| compound | case | functional | remark | result |
|---|---|---|---|---|
| hydroxylated monoclinic ZrO2(-111), with 4.5 bridging OH per nm² | C atom (bonded to 3 H and Al; C-Al 1.99 Å) of intact adsorbed AlMe2Cl, coverage 0.75 per nm² | r2SCAN ΔSCF on r2SCAN+rVV10 geometries | its lab check passed, but had no case like this; partly dissociated, with a bond stretched by over 18%; a bond of the surface opens | BE(C 1s) relative to E$_{vac}$ of the surface prior to adsorption (single-line experimental calibration) 288.02 eV |
| clean (111) surface of rhodium | C atom (in a molecule with no bond to the surface; bonded to H, N and 2 C; one of 2 alike) of intact adsorbed SiH3(NiPr2), coverage = 1.01/nm2 | RPBE ΔSCF on r2SCAN+rVV10 geometries | its lab check passed, but had no case like this; at best metastable, as a reacted form is lower | C 1s binding energy (referenced to the Fermi level, calibrated to one measured line) 285.04 eV |
| pristine β-Si$_3$N$_4$(0001) | C atom (bonded to 4 F) of intact adsorbed CF4, coverage = 0.67/nm2 | HSE06 ΔSCF on r2SCAN+rVV10 geometries | its lab check passed, but had no case like this; the surface is metastable, as it has a lower form; at best metastable, as a reacted form is lower; less sure, as electrons probably drifted into a level that the hole pulls down; functionals disagree widely | BE(C 1s) relative to E$_{vac}$ of the surface prior to adsorption (single-line experimental calibration) 301.78 eV |
| non-crystalline SiO$_2$ carrying 4.1 OH per nm² of surface | C atom (in C12H28HfO4; bonded to H, O and 2 C; C-O 1.48 Å, C-C 1.51 Å) of reacted Hf(OiPr)4 (split into C9H21HfO3 (on O) and C3H7O (on Si)), coverage = 0.34/nm2 | HSE06 ΔSCF on r2SCAN+rVV10 geometries | its lab check passed, but had no case like this; one small patch, and a learned potential made the glass; the surface is metastable, as it has a lower form; other products may be lower | BE(C 1s) relative to E$_{vac}$ of the surface prior to adsorption (single-line experimental calibration) 292.24 eV |
| hydroxylated w-ZnO(0001) with a bridging OH coverage of 5.6 nm⁻² | C atom (in C7H19N2Sn; bonded to 3 H and C; one of 2 alike) of the adsorbed product of the step O-H* + Sn(iPr)(NMe2)3 → O-Sn(iPr)(NMe2)2* + HNMe2, coverage = 0.92/nm2 | HSE06 ΔSCF on r2SCAN+rVV10 geometries | its lab check passed, but had no case like this; the slab has an unscreened polarization field; the slab's own field lowers the top's lines by roughly 0.2 eV against the substrate's; the product may have lower forms | BE(C 1s) relative to E$_{vac}$ of the surface prior to adsorption (single-line experimental calibration) 288.94 eV |
| hydroxylated monoclinic HfO2(-111), with 2.3 terminal OH, 2.3 bridging OH and 2.3 H2O per nm² | C atom (in C12H33HfN4; bonded to 3 H and N; C-N 1.47 Å) of reacted Hf(NEtMe)4 (turned into C12H33HfN4 (with H from the slab, on Hf and O)), coverage 0.76 per nm² | HSE06 ΔSCF on r2SCAN+rVV10 geometries | its lab check passed, but had no case like this; other products may be lower | BE(C 1s) relative to E$_{vac}$ of the surface prior to adsorption (single-line experimental calibration) 290.81 eV |
| bare CoSi2(111), ending in a Si-Co-Si trilayer | C atom (bonded to 3 H and C; one of 3 alike) of intact adsorbed tBuOH, coverage 0.91 per nm² | PBEsol ΔSCF on r2SCAN+rVV10 geometries | its lab check passed, but had no case like this; the hole is probably overscreened in this small cell | C 1s binding energy (referenced to the Fermi level, calibrated to one measured line) 285.11 eV |
| bare amorphous Al2O3 | C atom (in CH3; bonded to 3 H, and to Al of the surface) of reacted SiMe3(NMe2) (split into C4H12NSi (on Al and O) and CH3 (on Al)), coverage 0.90 per nm² | HSE06 ΔSCF on r2SCAN+rVV10 geometries | its lab check passed, but had no case like this; one small patch, and a learned potential made the glass; other products may be lower | BE(C 1s) relative to E$_{vac}$ of the surface prior to adsorption (single-line experimental calibration) 289.05 eV |
| Ru(0001), with a full layer of H in fcc hollows | C atom (in a molecule with no bond to the surface; bonded to 2 H, N and C; one of 2 alike) of intact adsorbed SiMe3(NEt2), coverage 0.99 per nm² | PBEsol ΔSCF on r2SCAN+rVV10 geometries | its lab check passed, but had no case like this; at best metastable, as a reacted form is lower | C 1s binding energy (referenced to the Fermi level, calibrated to one measured line) 284.81 eV |
| bare NiSi (010) substrate (Pnma axes, b < a, c) | C atom (bonded to H and 2 C, and to Ni of the surface) of intact adsorbed CpH, coverage = 0.89/nm2 | RPBE ΔSCF on r2SCAN+rVV10 geometries | its lab check passed, but had no case like this; the thin slab distorts; the surface is metastable, as it has a lower form | C 1s binding energy (referenced to the Fermi level, calibrated to one measured line) 284.27 eV |
| Si(100)-(2×1):H with H–Si–Si–H dimers | C atom (in C5H7CuO2; bonded to O and 2 C; one of 2 alike) of the adsorbed product of the step Si-H* + Cu(acac)2 → Si-Cu(acac)* + Hacac, coverage = 0.85/nm2 | PBEsol ΔSCF on r2SCAN+rVV10 geometries | its lab check passed, but had no case like this; the product may have lower forms; less sure, as electrons probably drifted into a level that the hole pulls down | BE(C 1s) relative to E$_{vac}$ of the surface prior to adsorption (single-line experimental calibration) 291.09 eV |
| W(110)-(2×1)-O (θ = 1/2, 3-fold hollow sites) | C atom (in C5MoO5; bonded to O and Mo; one of 5 alike) of reacted Mo(CO)6 (split into C5MoO5 (on O) and CO (on W)), coverage = 0.88/nm2 | RPBE ΔSCF on r2SCAN+rVV10 geometries | its lab check passed, but had no case like this; other products may be lower | C 1s binding energy (referenced to the Fermi level, calibrated to one measured line) 285.90 eV |